First-principles data

| Formula | Space group | Case | Functional | Remark | Result |
|---|---|---|---|---|---|
| pair of neutral W and Tl atoms in vacuum | - | lowest electronic state obtained, classical binary collision, repulsive part of the potential only, thallium on tungsten at rest, incident energy in the lab frame | scalar-relativistic r2SCAN | not checked against measurements | nuclear stopping cross section at 211 eV 622 eV Å²; nuclear stopping cross section at 634 eV 1220 eV Å²; nuclear stopping cross section at 2112 eV 2400 eV Å²; nuclear stopping cross section at 6335 eV 4200 eV Å² |
| the reaction Al(C2H5)* + H* → Al* + C2H6* on Al-terminated RuAl(100) | - | - | r2SCAN+rVV10//rev-vdW-DF2 | the same calculation in rev-vdW-DF2 missed its lab check; a lower minimum lies just before the saddle | E_act vs. separately adsorbed reactants 1.32 eV |
| one Au atom on free-standing monolayer 1H-MoS2 with a 21.8° tilt boundary of pentagons and heptagons, with Mo-Mo bonds | - | where it lands, in a periodic sheet of 120 atoms | r2SCAN+rVV10 | the cell has a second, opposite boundary | HOMO energy relative to the vacuum level on the atom's side -5.33 eV; E_LUMO − E_vac (atom side) -5.18 eV |
| 4H-SiC | P63mc | B on Si's site next to O on C's site, 4H polytype, charge 0, spin 1/2, on the hexagonal site of C and the quasi-cubic site of Si, about Cs symmetry, nucleus: Si with 1 O at 1.85 Å and 3 C at 1.85 to 1.86 Å, 3.6 Å from the atom with the most spin, mean of 2 alike | r2SCAN on HSE06 geometries | rough, as it's sensitive to the k-mesh; the isotropic part lacks core polarization | isotropic part of the ²⁹Si hyperfine tensor -22.5 MHz; anisotropic ²⁹Si hyperfine constant b (A∥ = a + 2b) -3.72 MHz |
| B_Si substitutional defect at the Σ5 (310)[001] symmetric tilt GB in CoSi₂ (fluorite) | - | ground-state solute position, one solute per 0.89 nm² of boundary | r2SCAN | - | distance between the boron solute and its closest cobalt neighbor 1.96 Å; distance between the boron solute and its closest silicon neighbor 2.09 Å; Bader charge of solute B -0.75 e; atomic volume of the B solute (Voronoi) 13.0 Å³ |
| Ir | Fm-3m | free-standing 1.11 nm thick (111) film, 5 atomic layers, with 7.8 F atoms/nm² adsorbed in an ordered layer on the top face, 300 K, current along [10-1], by projection on atomic spheres | r2SCAN | - | fraction of the ballistic conductance carried by the adsorbed F atoms 1.6 %; fraction of the ballistic conductance carried by layer 1 from the top 20.5 %; fraction of the ballistic conductance carried by layer 2 from the top 17.5 %; fraction of the ballistic conductance carried by layer 3 from the top 16.3 %; fraction of the ballistic conductance carried by layer 4 from the top 20.8 %; fraction of the ballistic conductance carried by layer 5 from the top 23.3 % |
| clean 2×1 surface of pseudomorphic Si₀.₅Ge₀.₅(001) with the Si in-plane lattice parameter (in-plane strain −2.0%) | - | reaction SiH3CH3(g) → SiH2CH3* + H* (dissociative adsorption) at the two atoms of one dimer (bare Si and bare Si), surface cell area 2.36 nm² | transition-state theory on RPBE//r2SCAN+rVV10 | r2SCAN+rVV10 missed its lab check on barriers; one random arrangement of the alloy | lg(r/s⁻¹) per free surface site, gas → TS, 1 Torr, 400 °C -1.9; lg(r/s⁻¹) per free surface site, gas → TS, 1 Torr, 600 °C -1.0; lg(r/s⁻¹) per free surface site, gas → TS, 1 Torr, 800 °C -0.4; lg(r/s⁻¹) per free surface site, gas → TS, 1 Torr, 1000 °C 0.0 |
| hexagonal La2O3 | P-3m1 | Zr on La's site, net spin 1 μB at charge 0 and 0 μB at charge -1 | r2SCAN | from an extrapolated curve; such values missed their lab check | energy released on relaxing charge state -1 from the equilibrium geometry of charge state 0 to its own 0.56 eV; Huang–Rhys factor in charge state -1, starting from the geometry of charge state 0 16 |
| alpha-Al₂O₃ | R-3c | pair made of the aluminum vacancy and a fluorine atom occupying an oxygen lattice site, charge -1, spin 1/2, about C1 symmetry, nucleus: Al with 6 O at 1.75 to 2.08 Å, 1.94 Å from the atom with the most spin | r2SCAN on HSE06 geometries | the isotropic part lacks core polarization | a_iso(²⁷Al) -14.4 MHz; ²⁷Al anisotropic hyperfine constant b (A∥ = a + 2b) 1.02 MHz |
| vapor-phase elimination of atomic I from SbH₂I to give SbH₂ | - | - | B2GP-PLYP-D3(BJ)//ωB97X-D3(BJ) | not checked against measurements | BDE at 0 K 2.11 eV |
| Co(CO)₃(NO) on Ru(0001) precovered with 0.25 ML O in hcp sites, (2×2) cell | - | molecular adsorption, coverage 0.99 nm⁻² | r2SCAN+rVV10 | not checked against measurements | adsorption energy (negative if bound) -3.55 eV |
| GeSi3 | P-4m2 | Na on Si's site, an ordered alloy, on the 2g site with 2 Si + 2 Ge neighbours at a mean 2.38 Å | r2SCAN | this charge state isn't settled | nearest-neighbour Na–Si distance, charge state 0 2.66 Å; magnitude of the Na displacement from its lattice site for defect charge 0 0.74 Å |
| the gas-phase dissociative ionization e⁻ + SiCl2(OH)2 → SiCl2(OH)⁺ + OH + 2 e⁻ | - | - | PBE0-D3(BJ)//ωB97X-D3(BJ) | not checked against measurements | thermodynamic threshold energy at 0 K 13.02 eV |
| reaction SnFCl(g) + e⁻ → SnCl⁺(g) + F(g) + 2e⁻ | - | - | B2GP-PLYP-D3(BJ)//ωB97X-D3(BJ) | not checked against measurements | thermodynamic threshold energy at 0 K 12.19 eV |
| cubic titanium carbide TiC | Fm-3m | vacancy-mediated copper diffusion, replacing carbon, paired with a vacancy on the C sublattice, rich limits from elemental solids or vacancy formation energy falling to zero, secondary compounds ignored | PBEsol on r2SCAN geometries | the same calculation in r2SCAN missed its lab check; diffusion in real samples may be far faster | Q with thermal equilibrium vacancies (Ti-rich limit) 2.55 eV; Q with thermal equilibrium vacancies (C-rich limit) 3.21 eV |
| gas-phase reaction SiMe2(NMe2)2 + HF → SiMeF(NMe2)2 + CH4 | - | - | CCSD(T)//PBE0-D3(BJ) | not checked against measurements; the barrier from the reactants' complex may be much higher | Δ‡H (one step, 298 K, from separated reactants) 143.7 kJ/mol |
| bare Co(0001) | - | Si atom (bonded to N and 3 C) of intact adsorbed SiMe3(NMe2), coverage 1.19 per nm² | RPBE ΔSCF on r2SCAN+rVV10 geometries | not checked against measurements; the hole is probably overscreened in this small cell | core-level Si 2p3/2 binding-energy shift (relative to Si bonded to N and 3 C in gaseous SiMe3(NMe2), after adding the adsorbate-free surface's work function) 0.05 eV |
| splitting of surface-bound SiClN(C(CH₃)(NCH(CH₃)₂))(CH(CH₃)₂) into surface-bound SiCl and N,N'-diisopropylacetamidinate fragments on the Si-terminated (111) face of NiSi₂ | - | iPr-amd: N,N'-diisopropylacetamidinate | r2SCAN+rVV10//rev-vdW-DF2 | the same calculation in rev-vdW-DF2 missed its lab check; the barrier may be too low, as DFT didn't follow the whole path | barrier height from the adsorbed reactant to the transition state 0.85 eV |
| cubic Cu | Fm-3m | solute element Mo at the (111)-oriented free surface, substitutional Mo on a first-layer Cu site at the base of the {100}-microfaceted (A) step of unreconstructed (557), terrace width 12.4 Å, Mo spacing 7.6 Å along the step | r2SCAN+rVV10 on rescaled PBEsol geometries | relaxed with another moment than this method's; a lower electronic state may be missing | Mo magnetic moment 1.7 μ_B |
| the reaction CH3CH2CH2C* → CH3CH2CHC* + H* on Si-terminated C49-TiSi2(021) (axes a < c < b) | - | - | optB88-vdW//rev-vdW-DF2 | not checked against measurements | reaction energy E_rxn, non-interacting separate adsorbates 0.30 eV |
| m-HfO₂ | - | manganese atom occupying a hafnium lattice site, charge -2, spin 5/2, about C1 symmetry, nucleus: Mn with 7 O at 2.09 to 2.44 Å, part of the defect and with the most spin | r2SCAN on HSE06 geometries | transition-metal guests' couplings missed their lab check; the orbital term is left out, and may be large | isotropic ⁵⁵Mn HFC a_iso -140 MHz; ⁵⁵Mn dipolar HFC constant (A∥ − A_iso)/2 -0.77 MHz |
| gas-phase reaction IrF3 → IrF2 + F | - | - | a collision-limit estimate on ωB97M-V//PBE0-D3(BJ) | not checked against measurements | log10 of the upper-bound first-order rate constant (s⁻¹) in the high-pressure limit at 200 °C -16.6; log10 of the upper-bound first-order rate constant (s⁻¹) in the high-pressure limit at 300 °C -11.0; log10 of the upper-bound first-order rate constant (s⁻¹) in the high-pressure limit at 400 °C -7.0 |
| gas-phase reaction Sb(SiH3)3 → Sb(SiH3)2 + SiH3 | - | - | PBE0-D3(BJ) | - | initial-state Sb-Si bond length for the ligand that is lost 2.566 Å; total Wiberg-Mayer bond order to the leaving ligand 1.00; relaxed force constant of the breaking bond 138 N/m; sum of Bader atomic charges over the leaving ligand in the reactant 0.07 e; unrelaxed electronic dissociation energy 260 kJ/mol |
| gas-phase ion-pair dissociation e⁻ + CoF(CO)₃ → Co(CO)₃⁺ + F⁻ + e⁻ | - | - | B2GP-PLYP-D3(BJ)//ωB97X-D3(BJ) | not checked against measurements; a ground state's spin is unsure; spin-contaminated | thermodynamic threshold energy at 0 K 7.86 eV |
| addition of one NO₃⁻ ligand to [Fe(NO₃)₂(H₂O)₄]⁺ in water to form neutral [Fe(NO₃)₃(H₂O)₂] with loss of 2 H₂O | - | ligand, in any protonation state: nitrate | PBE0-D3(BJ)/SMD//B3LYP-D4 with 12 explicit outer waters | the same calculation in ωB97M-V/SMD missed its lab check; the method's mean absolute error on like measurements is 2.2 log units | decadic logarithm of the complexation constant at 25 °C 2.4 |
| PF* dissociation into F* + P* over Si-terminated IrSi(011) (axis order b < a < c) | - | - | r2SCAN+rVV10//rev-vdW-DF2 | not checked against measurements | reaction energy E_rxn, non-interacting separate adsorbates -1.17 eV |
| pair of neutral H and S atoms in vacuum | - | spin treatment: unrestricted, state: lowest found | scalar-relativistic r2SCAN | - | total spin squared ⟨S²⟩ at an interatomic distance of 0.25 Å 0.76; total spin squared ⟨S²⟩ at an interatomic distance of 0.3 Å 0.76; total spin squared ⟨S²⟩ at an interatomic distance of 0.35 Å 0.76; total spin squared ⟨S²⟩ at an interatomic distance of 0.4 Å 0.76; total spin squared ⟨S²⟩ at an interatomic distance of 0.45 Å 0.76; total spin squared ⟨S²⟩ at an interatomic distance of 0.5 Å 0.76 |
| the reaction Mo((CH3)3CN)(NH)* → Mo((CH3)3CN)* + NH* on Mo/N-terminated β-Mo2N(001) | - | - | RPBE//rev-vdW-DF2 | this method puts whole depositions too far uphill; the program warned about an electronic state | reaction energy E_rxn, non-interacting separate adsorbates 1.02 eV |
| Ti-doped monoclinic ZrO₂ (P21/c) with 6.25% of cation sites substituted | - | on a (111) polar-phase template at +3% epitaxial strain, in its own energetically favored orientation, one Zr₃₀Ti₂O₆₄ quasirandom configuration | LDA | not checked against measurements; the polar phase is strongly distorted | relative energy with respect to the ferroelectric Pca2_1 film -44.1 meV per formula unit |
| the gas-phase ion-pair formation e⁻ + GaH2(OH) → GaH(OH)⁺ + H⁻ + e⁻ | - | - | CCSD(T)//ωB97X-D3(BJ) | not checked against measurements | thermodynamic threshold energy at 0 K 9.93 eV |
| a-InGaZnO (In:Ga:Zn = 5:1:3) | - | Zn atom (bonded to 4 O at 1.93 to 2.04 Å) (the higher in coupling of 2 such), defect-free quenched configuration #3 | HSE06 on r2SCAN geometries | such values missed their lab check; a learned potential made the glass | ⁶⁷Zn quadrupolar coupling constant C_Q 20.7 MHz |
| α-cristobalite SiO2(101) with 4.9 single silanols per nm² | - | band of the O-H stretch of hydrogen-bonded OH bonded to Si (the lower in wavenumber of 2 such; one mode per cell) at the reacting site after the step O-H* + SiMe2(NMe2)2 → O-SiMe2(NMe2)* + HNMe2, 1.6 nm² cell | rev-vdW-DF2 | such values missed their lab check in r2SCAN+rVV10; the product may have lower forms | harmonic vibrational frequency 2285 cm⁻¹ |